Calculated properties

| formula | symmetry | functional | result |
|---|---|---|---|
| C22H30FeO4 | P-1 | r2SCAN+rVV10 | ⟨q_Bader⟩(Fe) 0.82 e; ⟨q_Bader⟩(H) 0.04 e; ⟨q_Bader⟩(C) 0.13 e; ⟨q_Bader⟩(O) -1.20 e |
| CaPdAu4 | F-43m | DFT-HSE06 | theoretical VBM–CBM gap 0.00 eV |
| C12H4O2S5 | P-1 | r2SCAN + spin-orbit coupling | spin-splitting energy ΔE (VB) 0.00 meV; VB spin-splitting coefficient α 0.00 eV Å; CB spin splitting 0.00 meV; spin-splitting coefficient α for conduction electrons 0.00 eV Å |
| Sr2Au3Al6 | P-62m | DFT-r2SCAN | color coordinate L* 78; a* 9; b* value 0.00; C* value in CIELAB color space 9 |
| Ag3Cl2F3 | Cm | DFT-r2SCAN | net spin moment 0.05 μ_B/atom |
| ScIr5Al4 | P4/mmm | DFT-r2SCAN | Fermi-level DOS projected onto Sc 3d orbitals (per eV per Sc atom) 0.46; Fermi-level DOS projected onto Ir 5d orbitals (per eV per Ir atom) 0.33; Fermi-level DOS projected onto Al 3p orbitals (per eV per Al atom) 0.097 |
| CsPdCl3 | Ibam | r2SCAN+rVV10 | splitting of the top two valence bands 0.00 eV |
| CuNiP2O7 | C2 | r2SCAN+U | shear modulus G 58.2 GPa; Young's modulus of elasticity 152 GPa; transverse contraction ratio 0.31; ρ 4.20 g cm⁻³; K 123 GPa; universal anisotropic index 1.1 |